Calculated properties

* A15 trimolybdenum silicide: GGA-PBEsol polycrystalline shear modulus in the Voigt-Reuss-Hill approximation 139.3 GPa, isotropic Young's modulus in the Voigt–Reuss–Hill (VRH) scheme 356.4 GPa, elastic constant C11 503.8 GPa, elastic constant C12 151.5 GPa, elastic constant C44 119.0 GPa, ν_H 0.279; vs observed: Young's modulus 304.11 GPa, C11 505 GPa (single crystal, nanoindentation), C44 130 GPa (single crystal, nanoindentation)
* intermetallic LiMg₇ (P-6m2, No. 187): PET-OMAD-S (machine-learned potential) polycrystalline shear modulus in the Voigt-Reuss-Hill approximation 19.29 GPa, isotropic Young's modulus in the Voigt–Reuss–Hill (VRH) scheme 48.48 GPa, max. Γ phonon freq. (computed cell) 283.0 cm^-1, enthalpy of mixing ΔH_mix with respect to pure P63/mmc magnesium and P63/mmc lithium -17.15 meV atom⁻¹, ν_H 0.257, speed of sound (longitudinal, polycrystalline) 5.930 km/s
* titanium nitride, at the lattice parameters of TiC: PET-OMAD-S (machine-learned potential) polycrystalline shear modulus in the Voigt-Reuss-Hill approximation 135.2 GPa, isotropic Young's modulus in the Voigt–Reuss–Hill (VRH) scheme 327.3 GPa, elastic constant C11 408.3 GPa, elastic constant C12 78.85 GPa, elastic constant C44 118.4 GPa, ν_H 0.211; vs observed: unstrained TiN (Fm-3m): shear modulus 173 GPa (Brillouin scattering), Young's modulus 440 GPa, Poisson's ratio 0.222 (ceramic, hot isostatically pressed at 180 MPa, about 99.3% dense, vibrating discs); unstrained TiN (cubic, Fm-3m): C11 625 GPa, C12 165 GPa, C44 163 GPa
* strontium gallium tin hydride SrGaSnH (P3m1, No. 156): GGA-PBEsol polycrystalline shear modulus in the Voigt-Reuss-Hill approximation 33.88 GPa, isotropic Young's modulus in the Voigt–Reuss–Hill (VRH) scheme 80.95 GPa, elastic constant C11 117.5 GPa, elastic constant C12 29.52 GPa, elastic constant C13 20.20 GPa